| formula | symmetry | case | functional | remark | result |
|---|---|---|---|---|---|
| Al2Pt2Zn | P-3m1 | at p = 8 GPa | DFT-HSE06 | - | average DOS within approximately ±0.2 eV of the Fermi level 0.249 states/eV per atom; modulus of rigidity (Hill average) 71.86 GPa; E_Hill 191.8 GPa; elastic stiffness coefficient c11 280.9 GPa; elastic stiffness coefficient c12 144.5 GPa; elastic stiffness coefficient c13 142.3 GPa |
| Al4Co3Rh | P4/mmm | +2.25% [001] uniaxial strain | DFT-PBEsol | doubtful: the k-mesh, or the interpolation on it, may be too coarse | average DOS within approximately ±0.2 eV of the Fermi level 0.525 states/eV per atom |
| AlCu2Rh | Pmm2 | - | WC | - | average DOS within approximately ±0.2 eV of the Fermi level 0.420 states/eV per atom |
| WGe2 | I4/mmm | - | MS0 | - | average DOS within approximately ±0.2 eV of the Fermi level 0.250 states/eV per atom; average band velocity magnitude at E_F 4.632 10⁵ m/s |
| AlMoO2 | R-3m | - | DFT-HSE06 | - | average DOS within approximately ±0.2 eV of the Fermi level 0.184 states/eV per atom; average band velocity magnitude at E_F 8.700 10⁵ m/s |
| LaScPtNiZn4 | Amm2 | - | DFT (LDA) | - | average DOS within approximately ±0.2 eV of the Fermi level 0.493 states/eV per atom |
| AgAuTi2 | Pmma | - | AM05 | - | average DOS within approximately ±0.2 eV of the Fermi level 0.571 states/eV per atom |
| FeSi2Zr2 | C2/m | -1% [001] uniaxial strain | DFT-HSE06 | - | average DOS within approximately ±0.2 eV of the Fermi level 0.272 states/eV per atom; energy difference ΔE with respect to the unstrained lattice 1.251 meV atom⁻¹; uniaxial stress σ (positive in tension) -2.699 GPa |
| Al3Rh5 | Cmmm | (001)-plane biaxial strain: +1%, cell clamped out of plane | AM05 | - | average DOS within approximately ±0.2 eV of the Fermi level 0.696 states/eV per atom |
| purple plague (Al2Au) | Fm-3m | +2% [110] uniaxial strain, lateral dimensions fixed | DFT-r2SCAN | - | average DOS within approximately ±0.2 eV of the Fermi level 0.296 states/eV per atom; average band velocity magnitude at E_F 11.11 10⁵ m/s; energy difference ΔE with respect to the unstrained lattice 3.747 meV atom⁻¹; uniaxial stress σ (positive in tension) 3.374 GPa |
| Ti5Pd | P4/mmm | -0.8% uniaxial strain along [001] | DFT-r2SCAN | - | average DOS within approximately ±0.2 eV of the Fermi level 1.180 states/eV per atom; energy difference ΔE with respect to the unstrained lattice 0.413 meV atom⁻¹; uniaxial stress σ (positive in tension) -0.552 GPa |
| Mg3LiCu2 | P4/mmm | - | DFT-PBEsol | - | average DOS within approximately ±0.2 eV of the Fermi level 0.350 states/eV per atom |